DFT results

* bare TiN(100), N,N-dimethylaniline adsorbed, 1.16 nm² cell: r2SCAN+rVV10 (remark: not checked against measurements) molecular adsorption energy (negative if bound) -1.44 eV
* bare beta-Ga2O3(010), reaction Ga* + 3 Hhfac(g) → Ga vacancy holding 3 H + Ga(hfac)3(g) at a top Ga atom (originally bonded to 3 O), 1.37 nm² slab cell: HSE06-D3(BJ)//r2SCAN+rVV10 (remark: r2SCAN+rVV10 missed its lab check on which materials etch; the surface is metastable, as it has a lower form) overall reaction energy per atom removed -4.06 eV
* single Sr atom on freestanding 1H-MoS2 monolayer with an S divacancy formed by removing the top and bottom S atoms of one column, at the first-order saddle point of the penetration path: r2SCAN+rVV10 deformation energy of the sheet 5.40 eV
* clean (110) facet of W, reaction Hf(NMe2)4 → C8H23HfN4* + H* (by C-H scission; Hf(NMe2)4 = tetrakis(dimethylamido)hafnium) at a full inhibitor layer of diethyl sulfide (bound by Et2S → C2H5S* + C2H5*; 2.7 per nm²), less one molecule per cell,, in-plane cell area 1.48 nm²: optB88-vdW//r2SCAN+rVV10 (remark: not checked against measurements; the inhibitors move aside, over an unknown barrier) reaction energy (from the separated reactants to the adsorbed products) -1.23 eV
* 4H-SiC (space group P63mc), Sc on Si's site, 4H polytype, quasi-cubic (k) Si site, charge -1, no free-carrier scattering, 1e20 defects/cm³: r2SCAN + T-matrix and Boltzmann transport (remark: this method missed its lab check on dopants that give free carriers; the defect's scattering is probably a little low) lattice thermal conductivity at 300 K (perpendicular to c) 225 W/(m K), lattice thermal conductivity at 300 K (along c) 190 W/(m K)
* reaction HI* → H* + I* on Al/Ni-terminated NiAl(110) precovered with 10.7 O per nm², slab cell with a surface area of 0.94 nm²: optB88-vdW//rev-vdW-DF2 (remark: the same calculation in rev-vdW-DF2 missed its lab check on clean surfaces' barriers; the surface itself rearranges; an adsorbed state may be short-lived; the saddle is mainly another motion than the bond's breaking) activation barrier from the adsorbed reactant 0.15 eV
* θ-TaN(0001), with a full layer of NH in the places of the next N, reaction N-H* + HfCl4 → N-HfCl3* + HCl, in-plane cell area 0.89 nm²: r2SCAN+rVV10 (remark: this method missed its lab check on barriers; its electronic state is in doubt) activation barrier (from the adsorbed state) 0.44 eV, transition-state energy (relative to the separated reactants) -1.09 eV
* amorphous 3:1:2 indium-gallium-zinc oxide, O atom (bonded to 1 In and 2 Ga; 2.94 Å from the defect) at an O vacancy holding two H (charge +2; as one H on metal and a hydroxyl; the missing O was bonded to 1 In, 1 Ga and 2 Zn; nearest metals Zn at 1.7 Å, Ga at 2.0 Å, Zn at 2.1 Å, In at 3.0 Å and Ga at 3.4 Å): r2SCAN (remark: such values missed their lab check; a learned potential made the glass; includes a lasting rearrangement of the glass) quadrupole coupling C_Q of ¹⁷O 5.53 MHz, field-gradient asymmetry η 0.53
* β-Si3N4(0001) with 6.0 NH2/nm² and 6.0 NH/nm², band of the symmetric N-H stretch of NH2 bonded to Si (2 modes per cell) at the reacting site after the step N-H* + Hf(NMe2)4 → N-Hf(NMe2)3* + HNMe2, 1.5 nm² per periodic cell: PBEsol (remark: not checked against measurements; the product may have lower forms) infrared intensity (per cell, field normal to the surface) 8.4 km/mol
* the gas-phase reaction SiCl3(OiPr) → SiCl2(OiPr) + Cl: a collision-limit estimate on ωB97M(2)//PBE0-D3(BJ) (remark: not checked against measurements) log10 of an upper bound on the high-pressure rate constant in s⁻¹ (200 °C) -34.5, log10 of an upper bound on the high-pressure rate constant in s⁻¹ (300 °C) -25.4, log10 of an upper bound on the high-pressure rate constant in s⁻¹ (400 °C) -19.1
* amorphous HfO2 with 6.7 OH per nm², reaction OH* + imidazole → N2C3H3* + H2O, 1.19 nm² cell: rev-vdW-DF2//r2SCAN+rVV10 (remark: not checked against measurements; one patch of a glass that a learned potential made) reaction energy (from the separated reactants to the adsorbed products) -0.68 eV, reaction energy (from the separated reactants to the separated products, with the surface annealed) 0.71 eV
* Al6 cluster adsorbed on clean GaAs(110), most stable of the structures adsorbed flat: r2SCAN+rVV10 (remark: the flat form isn't level) shortest Al-Al distance within the cluster 2.51 Å, shortest distance to a surface As atom 2.48 Å, net Hirshfeld spin moment on the cluster 0.0 μB, adhesion energy against the free cluster frozen in this shape (positive if bound) 9.38 eV
* the aqueous cleavage of the Si-Si bond of SiH2F-SiH3 (a cluster model of silicon) by water, 3 further explicit waters, in pure water, associative path: DLPNO-CCSD(T)/CBS//B3LYP-D4 plus ωB97M-V/SMD solvation (remark: this method missed its lab check; in ωB97M-V/SMD it lies below a neighboring minimum, so is no barrier from that side) Gibbs energy of the first transition state relative to the separated reactants (Si-O forms and 2 H transfers, 25 °C) 78.5 kJ/mol
* aqueous In(OH)2(H2O)-PH2 + HF2⁻ reaction (In–P cleavage, InP cluster model), extra explicit waters: 3, etchant: 1 M, path: new group binds to the metal first: ωB97M-V/C-PCM//B3LYP-D4 (remark: this method missed its lab check; includes the metal's uptake of water; the metal may hold too few waters) Gibbs energy of the product complex relative to the separated reactants (25 °C) -24.4 kJ/mol
* wurtzite AlN (space group P63mc), vacancy on N's site, charge +1, no free-carrier scattering, averaged over directions: PBEsol (partly with r2SCAN force constants) + T-matrix and Boltzmann transport (remark: the same calculation in r2SCAN missed its lab check on dopants that give free carriers; the defect's scattering is probably a little low; a lower structure may have been missed; this charge state may not be the stable one) lattice thermal conductivity at 300 K (1e17 defects/cm³) 312 W/(m K), lattice thermal conductivity at 300 K (1e18 defects/cm³) 308 W/(m K), lattice thermal conductivity at 300 K (1e19 defects/cm³) 275 W/(m K), lattice thermal conductivity at 300 K (1e20 defects/cm³) 167 W/(m K), lattice thermal conductivity at 300 K (1e21 defects/cm³) 64.9 W/(m K)
* amorphous 1:1:2 indium-gallium-zinc oxide, Ga atom (with a share of the trapped electrons; neighbours O at 1.90, 1.93 and 2.14 Å; nearest metal Ga at 2.55 Å; 1.46 Å from the defect) at an O vacancy (charge 0; the missing O was bonded to 2 Ga and 1 Zn; nearest metals Ga at 1.5 Å, Ga at 1.8 Å, Ga at 3.2 Å, Zn at 3.3 Å and Zn at 3.4 Å): r2SCAN (remark: a learned potential made the glass; includes a lasting rearrangement of the glass) gain of s electrons in the atom's sphere (relative to the same atom without the defect) 0.13